Calculated properties

Crystal; Method; Mo–C distance in the transition state, breaking bond [Å]; ν_imag of the transition state (magnitude, slab frozen) [1/cm]; q_Bader(ads) at the TS [e]; E_ZPE(TS) − E_ZPE(IS) [eV]
elementary step MoO(CH3)F3* + * → MoOF3* + CH3* on Mo(110); rev-vdW-DF2; 2.66; 68; -1.95; -0.06